Computed values

Task: estimate the PBEsol ΔSCF on r2SCAN+rVV10 geometries result for a surface As atom (bonded to 3 In, and to Ti of the adsorbate; 0.4 Å below the adsorbate-free surface's top heavy atom) beside the adsorbed product of the step TiCl4 → TiCl3* + Cl* on pristine InAs(110) (coverage = 0.64/nm2) (remark: its lab check passed, but had no case like this; the product may have lower forms).
Answer: As 3d5/2 CLS relative to the substrate component 0.24 eV

Task: estimate the HSE06 ΔSCF on r2SCAN+rVV10 geometries result for a surface As atom (bonded to 2 Ga and In, and to Mo of the adsorbate; 0.4 Å below the adsorbate-free surface's top heavy atom) beside intact adsorbed MoO2Cl2 on pristine In0.5Ga0.5As(110) (coverage = 0.69/nm2) (remark: its lab check passed, but had no case like this; the alloy is an ordered stand-in).
Answer: As 3d5/2 CLS relative to the substrate component 0.47 eV

Task: estimate the HSE06 ΔSCF on r2SCAN+rVV10 geometries result for an As atom (bonded to 3 H, and to Hf of the surface) of intact adsorbed AsH3 on bare m-HfO2(-111) surface (coverage = 0.76/nm2) (remark: not checked against measurements).
Answer: As 3d5/2 binding energy shift relative to As bonded to 3 H in gas-phase AsH3 -0.34 eV

Q: What does HSE06 ΔSCF on r2SCAN+rVV10 geometries give for an As atom (bonded to 3 H, and to Ti of the surface) of intact adsorbed AsH3 on bare (101) surface of anatase TiO2 (coverage = 0.86/nm2) (remark: not checked against measurements)?
A: The As 3d5/2 binding energy shift relative to As bonded to 3 H in gas-phase AsH3 is -0.34 eV.